Computed values

Compound	Case	Method	Remark	Vertical level above valence band of Ge (charge -2 to -1) [eV]	Relaxation energy after the vertical transition (charge -2 to -1) [eV]	Mass-weighted displacement ΔQ between the charge states (-1/-2) [amu^½ Å]
vacant O site near the junction of GeO2 with the (001) surface of Ge	d = 3.5 Å from interface 2 into a-GeO2, local coordination 2 × Ge	HSE06 hybrid DFT	one site in one model; one charge is only metastable; this method missed its lab check	0.46	0.84	9.5